Calculated properties

(010) SnAu<sub>4</sub>Cu<sub>2</sub>Pd<sub>3</sub> surface (Cmmm) by learned potential, on a structure that it relaxed and DFT didn't => adsorption energy of O by a learned potential, on a structure that it relaxed and DFT didn't 2.94 eV, adsorption energy of OH by a learned potential, on a structure that it relaxed and DFT didn't 1.27 eV, adsorption energy of OOH by a learned potential, on a structure that it relaxed and DFT didn't 4.83 eV
(0001) YLa<sub>7</sub>O<sub>12</sub> surface (P3m1) by r2SCAN => surface energy 0.8 J/m²
Ca5Ti2N6 (C2/m) by r2SCAN => shear modulus 47 GPa, Young's modulus 119 GPa
Au<sub>3</sub>K<sub>2</sub>Te<sub>3</sub> (P-62m), neutral K monovacancy, K-rich by r2SCAN => formation energy 2.9 eV
ZnBeNi (I4mm) by r2SCAN => bulk modulus 151 GPa
zinc-blende GaAs (F-43m), neutral Ga vacancy by r2SCAN => change of the net moment by a vacancy 0.00 μB
NaTlF4 (P63mc) by r2SCAN => volume 14 Å³ per atom
(100) CrZn<sub>4</sub>Mg<sub>11</sub>S<sub>16</sub> surface (I4/mmm) by r2SCAN => surface energy 0.5 J/m²
Cu15Mg8GaSi8Se24S8 (P1) by r2SCANh => formation energy -0.7 eV per atom
La<sub>5</sub>KC<sub>2</sub>Cl<sub>10</sub> (P2<sub>1</sub>/c) by r2SCAN+rVV10 => shear modulus 17 GPa, Young's modulus 45 GPa
(10-12) Ru<sub>2</sub>SrBa<sub>3</sub>O<sub>9</sub> surface (P6<sub>3</sub>/mmc) by r2SCAN => surface energy 1.0 J/m²
Al<sub>10</sub>MgO<sub>16</sub> (R3m) by r2SCAN => magnetic moment 0.0 μB per atom